VMoO5 in Cm, no. 8; r2SCAN+U and HSE06; elastic constant (C46) 5.1 GPa
K2Zn4Mn2Si4O15 in Imm2; r2SCAN+U and HSE06; elastic constant (C11) 156 GPa; elastic constant (C12) 88.5 GPa; elastic constant (C13) 86.1 GPa; elastic constant (C22) 170 GPa; elastic constant (C23) 64.5 GPa; elastic constant (C33) 147 GPa